r²SCAN gives an O atom (bonded to 1 Ga and 2 Zn; 3.03 Å from the defect) at an O vacancy holding one H (charge -1; as H on metal; the missing O was bonded to 1 In and 2 Zn; nearest metals Zn at 1.2 Å, In at 1.9 Å, Zn at 2.1 Å, Ga at 3.1 Å and Zn at 3.7 Å) in low-density amorphous InGaZnO₄ (5.53 g/cm³) (remark: such values missed their lab check; a learned potential made the glass; metals trap two of the electrons, and in HSE06 such forms are almost never as stable as charge +1; includes a lasting rearrangement of the glass) a ¹⁷O quadrupolar coupling constant C_Q of 4.70 MHz and an electric field gradient asymmetry parameter of 0.40. rev-vdW-DF2 gives the reaction RuCp2* → Ru(Cp)* + (Cp)* on Ru(10-15) precovered with 1.8 (Cp) per nm² (1.69 nm² cell) (remark: this method missed its lab check on clean surfaces' barriers; the barrier may be too high, as the path starts above the reactants' lowest state; it binds differently on the clean surface) a transition-state destabilisation relative to the clean surface, both energies referenced to the gas (positive = less stable) of 1.87 eV. r2SCAN+rVV10 gives a gain peak (mostly the O-H stretch of weakly hydrogen-bonded OH bonded to Si) in the infrared difference spectrum (after less before, reacting groups only, field normal to the surface, 20 cm-1 line width) of the step O-H* + SiHCl3 → O-SiHCl2* + HCl on amorphous SiO₂ slab bearing 4.1 OH per square nanometer of surface (1.5 nm² cell) (remark: not checked against measurements; one small patch, and a learned potential made the glass; the product may have lower forms) an IR intensity gained per cell (single-line equivalent at equal height) of 16 km/mol. PBEsol on HSE06 geometries predicts that germanium substituting for aluminum neighboring a missing aluminum atom (Ge_Al–V_Al) in alpha-alumina (No. 167) (charge 0, spin 1, about C1 symmetry) (remark: the ground state is unsure) has a spin population summed over all Al atoms of -0.01 electrons, a spin population summed over all Ge atoms of 0.00 electrons and a spin population summed over all O atoms of 2.01 electrons. r2SCAN+rVV10 predicts that C₂H₄ precursor or reactant on a fluorinated monoclinic HfO₂(1̄11) surface with 18.3 fluorine atoms per nm² (coverage 0.76 per nm², intact) (remark: the surface is metastable, as it has a lower form) has a minimum nonbonded C(ads)···Hf(surf) distance of 3.33 Å, a maximum change in C–C bond length upon adsorption of 0.007 Å and a largest-magnitude change in C-H bond length on adsorption (signed) of 0.002 Å. rev-vdW-DF2 gives the reaction HI* + O* → OH* + I* on W(110) (remark: not checked against measurements) an energy change of the surface reaction, each species adsorbed on its own of -1.11 eV. r²SCAN gives a freestanding (111) thin film (t = 0.66 nm) of rhodium (No. 225) (3 atomic layers, with 8 Cl atoms/nm² adsorbed in an ordered layer on the top face) an adsorption height of Cl relative to the highest film atom of 1.93 Å, a shortest Cl–Rh adsorbate–substrate distance of 2.38 Å and a shortest distance from adsorbed Cl to Cl of 2.69 Å. rev-vdW-DF2 predicts that Mo(CO)3(ads) → Mo(CO)2(ads) + CO(ads) on Mo(321) (remark: this method missed its lab check) has an activation barrier relative to the adsorbed reactant of 0.42 eV. r2SCAN+rVV10 predicts that a rearranged form of bare β-Si3N4(0001), after replacing 2 N by 3 O at 1.3 places per nm² (1.50 nm² cell) (remark: a rebuilt layer, which a real surface needn't reach) has a highest occupied state of the slab's upper half relative to the vacuum level of -6.54 eV and a LUMO energy of the top half of the slab with respect to the vacuum level of -3.26 eV. HSE06 at r2SCAN's lattice predicts that bismuth on a lattice site neighboring nitrogen on a lattice site (Bi_Si–N_Si) in diamond cubic silicon (No. 227) (charge 0, C3v symmetry, local vibrational mode: the only one, 2-fold degenerate) has a harmonic vibrational frequency (64-site supercell, single k-point) of 692 cm⁻¹.